DFT results

1. Ca4PdPt in No. 12: DFT-PBEsol Ca-site bond length averaged over the 3 nearest neighbours 2.820 Å